First-principles data

r2SCAN meta-GGA run on GaCa3 [Pnma, no. 62] finished: volumetric mass density = 2.36 g cm⁻³, cohesive energy = 2.58 eV atom⁻¹, DOS at the Fermi level = 0.365 per eV per atom
r2SCAN meta-GGA run on Be7C2N2 [Fd-3m, no. 227] finished: volumetric mass density = 2.58 g cm⁻³, energy relative to competing phases = 82 meV/atom, cohesive energy = 5.29 eV atom⁻¹
r2SCAN meta-GGA run on K2Si2O5 [I4/mcm, no. 140] finished: volumetric mass density = 2.04 g cm⁻³, energy relative to competing phases = 95 meV/atom, cohesive energy = 5.45 eV atom⁻¹; vs measured: K2Si2O5 (phase not stated): density 2.456 g/cm³ (298 K)
r²SCAN+rVV10 run on GaMgBaLiSiN4 [I-4, no. 82] finished: volumetric mass density = 4.78 g cm⁻³, energy relative to competing phases = 29 meV/atom, cohesive energy = 4.69 eV atom⁻¹
rev-vdW-DF2 run on ZrAc2CaTe6 [P2_1/c, no. 14] finished: volumetric mass density = 6.53 g cm⁻³, energy relative to competing phases = 46 meV/atom
r²SCAN+rVV10 run on In3TlSe4 [I422, no. 97] finished: volumetric mass density = 6.50 g cm⁻³, energy relative to competing phases = 50 meV/atom, cohesive energy = 3.25 eV atom⁻¹
r2SCAN meta-GGA run on ScCaS2 [R-3m, no. 166] finished: volumetric mass density = 3.10 g cm⁻³, energy relative to competing phases = 47 meV/atom, cohesive energy = 5.25 eV atom⁻¹, DOS at the Fermi level = 0.42 per eV per atom
r2SCAN meta-GGA run on GeTa2O6 [P-1] finished: volumetric mass density = 7.76 g cm⁻³, energy relative to competing phases = 21 meV/atom, cohesive energy = 6.78 eV atom⁻¹